Simulation summary

crystal & system & method & remark & result \\
\hline
Hg–Tl pair (neutral atoms, isolated) & lowest-energy state found, zero impact parameter, as a function of c.m. collision energy & scalar-relativistic CCSD(T) & not checked against measurements; lacks spin-orbit coupling, which matters here & closest-approach distance at 1 eV 2.370 Å; closest-approach distance at 3 eV 2.152 Å; closest-approach distance at 10 eV 1.883 Å; closest-approach distance at 30 eV 1.625 Å; closest-approach distance at 100 eV 1.336 Å \\
an isolated pair of neutral Ti and Xe atoms & lowest electronic state found, head-on collision, by centre-of-mass energy & scalar-relativistic PBE0 & not checked against measurements & closest-approach distance at 1 eV 2.418 Å; closest-approach distance at 3 eV 2.137 Å; closest-approach distance at 10 eV 1.808 Å; closest-approach distance at 30 eV 1.498 Å; closest-approach distance at 100 eV 1.159 Å; closest-approach distance at 300 eV 0.878 Å \\
H–Al pair (neutral atoms, isolated) & lowest-energy state found, zero impact parameter, as a function of c.m. collision energy & scalar-relativistic PBE0 & not checked against measurements & closest-approach distance at 1 eV 1.085 Å; closest-approach distance at 3 eV 1.005 Å; closest-approach distance at 10 eV 0.840 Å; closest-approach distance at 30 eV 0.622 Å; closest-approach distance at 100 eV 0.364 Å; closest-approach distance at 300 eV 0.212 Å \\
H–Ca pair (neutral atoms, isolated) & lowest-energy state found, zero impact parameter, as a function of c.m. collision energy & scalar-relativistic CCSD(T) & not checked against measurements & closest-approach distance at 1 eV 1.353 Å; closest-approach distance at 3 eV 1.213 Å; closest-approach distance at 10 eV 0.949 Å; closest-approach distance at 30 eV 0.678 Å; closest-approach distance at 100 eV 0.4446 Å; closest-approach distance at 300 eV 0.2724 Å \\
B–Re pair (neutral atoms, isolated) & lowest-energy state found, zero impact parameter, as a function of c.m. collision energy & scalar-relativistic ωB97M-V & not checked against measurements & closest-approach distance at 1000 eV 0.4169 Å; closest-approach distance at 3000 eV 0.2723 Å \\
Mn–Ba pair (neutral atoms, isolated) & lowest-energy state found, zero impact parameter, as a function of c.m. collision energy & scalar-relativistic ωB97M-V & not checked against measurements & closest-approach distance at 3000 eV 0.4456 Å \\
Ru–Sb pair (neutral atoms, isolated) & lowest-energy state found, zero impact parameter, as a function of c.m. collision energy & scalar-relativistic ωB97M-V & not checked against measurements & closest-approach distance at 1 eV 1.948 Å; closest-approach distance at 3 eV 1.865 Å; closest-approach distance at 10 eV 1.699 Å; closest-approach distance at 30 eV 1.489 Å; closest-approach distance at 100 eV 1.219 Å; closest-approach distance at 300 eV 0.961 Å \\
an isolated pair of neutral Li and Hg atoms & lowest electronic state found, head-on collision, by centre-of-mass energy & scalar-relativistic MP2 & not checked against measurements & closest-approach distance at 1000 eV 0.3619 Å \\
As–Ir pair (neutral atoms, isolated) & lowest-energy state found, zero impact parameter, as a function of c.m. collision energy & scalar-relativistic CCSD(T) & not checked against measurements & closest-approach distance at 1000 eV 0.676 Å; closest-approach distance at 3000 eV 0.501 Å \\
Fe–Pd pair (neutral atoms, isolated) & lowest-energy state found, zero impact parameter, as a function of c.m. collision energy & scalar-relativistic MP2 & not checked against measurements & closest-approach distance at 100 eV 1.027 Å; closest-approach distance at 300 eV 0.810 Å; closest-approach distance at 1000 eV 0.603 Å; closest-approach distance at 3000 eV 0.4269 Å \\
Cr–Sn pair (neutral atoms, isolated) & lowest-energy state found, zero impact parameter, as a function of c.m. collision energy & scalar-relativistic CCSD(T) & not checked against measurements & closest-approach distance at 1000 eV 0.610 Å; closest-approach distance at 3000 eV 0.4302 Å \\
an isolated pair of neutral Si and Ru atoms & lowest electronic state found, head-on collision, by centre-of-mass energy & scalar-relativistic ωB97M-V & not checked against measurements & closest-approach distance at 1000 eV 0.525 Å; closest-approach distance at 3000 eV 0.3549 Å \\
Co–W pair (neutral atoms, isolated) & lowest-energy state found, zero impact parameter, as a function of c.m. collision energy & scalar-relativistic PBE0 & not checked against measurements & closest-approach distance at 300 eV 0.845 Å; closest-approach distance at 1000 eV 0.641 Å; closest-approach distance at 3000 eV 0.4668 Å \\
Nb–Sb pair (neutral atoms, isolated) & lowest-energy state found, zero impact parameter, as a function of c.m. collision energy & scalar-relativistic LDA & not checked against measurements & closest-approach distance at 1 eV 1.936 Å; closest-approach distance at 3 eV 1.874 Å; closest-approach distance at 10 eV 1.722 Å; closest-approach distance at 30 eV 1.503 Å; closest-approach distance at 100 eV 1.215 Å; closest-approach distance at 300 eV 0.947 Å \\
Co–Ag pair (neutral atoms, isolated) & lowest-energy state found, zero impact parameter, as a function of c.m. collision energy & scalar-relativistic r2SCAN & not checked against measurements; r2SCAN's free Co atom has a configuration that isn't the lowest in CCSD(T) & closest-approach distance at 1 eV 1.852 Å; closest-approach distance at 3 eV 1.747 Å; closest-approach distance at 10 eV 1.558 Å; closest-approach distance at 30 eV 1.329 Å; closest-approach distance at 100 eV 1.061 Å \\
V–Cs pair (neutral atoms, isolated) & lowest-energy state found, zero impact parameter, as a function of c.m. collision energy & scalar-relativistic LDA & not checked against measurements & closest-approach distance at 1 eV 2.073 Å; closest-approach distance at 3 eV 1.915 Å; closest-approach distance at 10 eV 1.679 Å; closest-approach distance at 30 eV 1.426 Å; closest-approach distance at 100 eV 1.129 Å; closest-approach distance at 300 eV 0.868 Å \\
Kr–W pair (neutral atoms, isolated) & lowest-energy state found, zero impact parameter, as a function of c.m. collision energy & scalar-relativistic ωB97M-V & not checked against measurements; lacks spin-orbit coupling, which matters here & closest-approach distance at 1 eV 2.363 Å; closest-approach distance at 3 eV 2.060 Å; closest-approach distance at 10 eV 1.763 Å; closest-approach distance at 30 eV 1.490 Å; closest-approach distance at 100 eV 1.188 Å \\
Si–Ir pair (neutral atoms, isolated) & lowest-energy state found, zero impact parameter, as a function of c.m. collision energy & scalar-relativistic MP2 & not checked against measurements & closest-approach distance at 1000 eV 0.571 Å \\
B–Rb pair (neutral atoms, isolated) & lowest-energy state found, zero impact parameter, as a function of c.m. collision energy & scalar-relativistic ωB97M-V & not checked against measurements & closest-approach distance at 1 eV 1.944 Å; closest-approach distance at 3 eV 1.713 Å; closest-approach distance at 10 eV 1.374 Å; closest-approach distance at 30 eV 1.097 Å; closest-approach distance at 100 eV 0.818 Å; closest-approach distance at 300 eV 0.572 Å \\
an isolated pair of neutral Cs and Re atoms & lowest electronic state found, head-on collision, by centre-of-mass energy & scalar-relativistic MP2 & not checked against measurements & closest-approach distance at 300 eV 1.022 Å; closest-approach distance at 1000 eV 0.763 Å; closest-approach distance at 3000 eV 0.562 Å \\
Sc–In pair (neutral atoms, isolated) & lowest-energy state found, zero impact parameter, as a function of c.m. collision energy & scalar-relativistic PBE0 & not checked against measurements & closest-approach distance at 1 eV 2.180 Å; closest-approach distance at 3 eV 2.000 Å; closest-approach distance at 10 eV 1.712 Å; closest-approach distance at 30 eV 1.422 Å; closest-approach distance at 100 eV 1.102 Å; closest-approach distance at 300 eV 0.835 Å \\
Cu–Zr pair (neutral atoms, isolated) & lowest-energy state found, zero impact parameter, as a function of c.m. collision energy & scalar-relativistic PBE0 & not checked against measurements & closest-approach distance at 1 eV 1.857 Å; closest-approach distance at 3 eV 1.730 Å; closest-approach distance at 10 eV 1.510 Å; closest-approach distance at 30 eV 1.283 Å; closest-approach distance at 100 eV 1.028 Å; closest-approach distance at 300 eV 0.807 Å \\
Ba–Ta pair (neutral atoms, isolated) & lowest-energy state found, zero impact parameter, as a function of c.m. collision energy & scalar-relativistic Hartree-Fock & not checked against measurements; lacks spin-orbit coupling, which matters here & closest-approach distance at 1 eV 2.432 Å; closest-approach distance at 3 eV 2.194 Å; closest-approach distance at 10 eV 1.889 Å; closest-approach distance at 30 eV 1.606 Å; closest-approach distance at 100 eV 1.293 Å \\
Li–Zr pair (neutral atoms, isolated) & lowest-energy state found, zero impact parameter, as a function of c.m. collision energy & scalar-relativistic CCSD(T) & not checked against measurements & closest-approach distance at 1 eV 1.890 Å; closest-approach distance at 3 eV 1.586 Å; closest-approach distance at 10 eV 1.264 Å; closest-approach distance at 30 eV 1.003 Å; closest-approach distance at 100 eV 0.719 Å; closest-approach distance at 300 eV 0.501 Å \\
He–Sb pair (neutral atoms, isolated) & lowest-energy state found, zero impact parameter, as a function of c.m. collision energy & scalar-relativistic CCSD(T) & not checked against measurements & closest-approach distance at 1 eV 2.141 Å; closest-approach distance at 3 eV 1.617 Å; closest-approach distance at 10 eV 1.211 Å; closest-approach distance at 30 eV 0.948 Å; closest-approach distance at 100 eV 0.681 Å; closest-approach distance at 300 eV 0.461 Å \\
Zn–As pair (neutral atoms, isolated) & lowest-energy state found, zero impact parameter, as a function of c.m. collision energy & scalar-relativistic Hartree-Fock & not checked against measurements & closest-approach distance at 1000 eV 0.575 Å; closest-approach distance at 3000 eV 0.4002 Å \\
La–W pair (neutral atoms, isolated) & lowest-energy state found, zero impact parameter, as a function of c.m. collision energy & scalar-relativistic LDA & not checked against measurements; lacks spin-orbit coupling, which matters here & closest-approach distance at 1 eV 1.790 Å; closest-approach distance at 3 eV 1.743 Å; closest-approach distance at 10 eV 1.632 Å; closest-approach distance at 30 eV 1.467 Å; closest-approach distance at 100 eV 1.232 Å \\
an isolated pair of neutral F and Zr atoms & lowest electronic state found, head-on collision, by centre-of-mass energy & scalar-relativistic CCSD(T) & not checked against measurements & closest-approach distance at 1000 eV 0.4497 Å \\
Zn–Se pair (neutral atoms, isolated) & lowest-energy state found, zero impact parameter, as a function of c.m. collision energy & scalar-relativistic PBE0 & not checked against measurements & closest-approach distance at 1000 eV 0.581 Å; closest-approach distance at 3000 eV 0.4044 Å \\
Ge–I pair (neutral atoms, isolated) & lowest-energy state found, zero impact parameter, as a function of c.m. collision energy & scalar-relativistic r2SCAN & not checked against measurements & closest-approach distance at 1000 eV 0.660 Å; closest-approach distance at 3000 eV 0.4678 Å \\
Mn–Ta pair (neutral atoms, isolated) & lowest-energy state found, zero impact parameter, as a function of c.m. collision energy & scalar-relativistic ωB97M-V & not checked against measurements; lacks spin-orbit coupling, which matters here & closest-approach distance at 1 eV 1.771 Å; closest-approach distance at 3 eV 1.603 Å; closest-approach distance at 10 eV 1.421 Å; closest-approach distance at 30 eV 1.247 Å; closest-approach distance at 100 eV 1.033 Å \\
Ti–Re pair (neutral atoms, isolated) & lowest-energy state found, zero impact parameter, as a function of c.m. collision energy & scalar-relativistic LDA & not checked against measurements & closest-approach distance at 300 eV 0.835 Å; closest-approach distance at 1000 eV 0.623 Å; closest-approach distance at 3000 eV 0.4468 Å \\